Task: estimate the PBE0-D3(BJ) result for the gas-phase reaction SnCl3(NHMe) → SnCl3 + NHMe.
Answer: Sn-N distance to the leaving ligand in the reactant 1.993 Å, total Wiberg-Mayer bond order to the leaving ligand 0.85, relaxed force constant of the bond that breaks 277 N/m, Bader charge on the leaving ligand in the reactant -0.43 e and electronic dissociation energy to unrelaxed fragments 271 kJ/mol

Q: What does PBE0-D3(BJ) give for the gas-phase reaction SnH3(hmds) → SnH3 + hmds (hmds: bis(trimethylsilyl)amido)?
A: The Sn-N distance to the leaving ligand in the reactant is 2.044 Å, the total Wiberg-Mayer bond order to the leaving ligand is 0.80, the relaxed force constant of the bond that breaks is 269 N/m, the Bader charge on the leaving ligand in the reactant is -0.56 e and the electronic dissociation energy to unrelaxed fragments is 344 kJ/mol.

Task: estimate the PBE0-D3(BJ) result for the gas-phase reaction SnCl3(NH2) → SnCl3 + NH2.
Answer: Sn-N distance to the leaving ligand in the reactant 1.997 Å, total Wiberg-Mayer bond order to the leaving ligand 0.87, relaxed force constant of the bond that breaks 282 N/m, Bader charge on the leaving ligand in the reactant -0.45 e and electronic dissociation energy to unrelaxed fragments 301 kJ/mol